First-principles data

formula  space group  case  method  result
monoclinic SnCdAg$_{2}$SeS$_{3}$(11-2)  #8  top layer Se, then Sn, from the bulk band edges  r2SCAN+rVV10  CBM depth below vacuum 5.13 eV
Al0.75Hf0.25B2  P6/mmm  random alloy  DFT-r2SCAN  atomic volume 8.9 Å^3/atom
orthorhombic BaHgSe$_{2}$ (barium mercury selenide)  #26  hole self-trapping  r2SCAN+rVV10  energy gain of the trapped state over the delocalized state 0.05 eV; level energy relative to the VBM (E − E$_{VBM}$) 0.41 eV; lattice distortion energy 0.36 eV
Y2Zn3Ge  Fmmm  (111) surface, ending in 2 Zn over 2 Y  DFT-r2SCAN  surface formation energy 1.18 J m⁻²